Simulation summary

Compound	Functional	Phononic thermal conductivity κph parallel to the crystallographic a axis at 300 K from the BTE at the r2SCAN level [W m-1 K-1]	κL along b at 300 K (r2SCAN, phonon BTE) [W m-1 K-1]	κL,c(300 K) from DFT (r2SCAN) + phonon BTE [W m-1 K-1]	κ-weighted median phonon MFP (r2SCAN, BTE, 300 K) [nm]	κL (avg., isotopically pure, 300 K, r2SCAN-BTE) [W m-1 K-1]	Γ_4ph/Γ_total of heat-carrying phonons at 300 K (r2SCAN, BTE) [%]
chalcopyrite MgSnP2	r2SCAN meta-GGA	18.48	18.48	21.48	255.6	20.65	8.0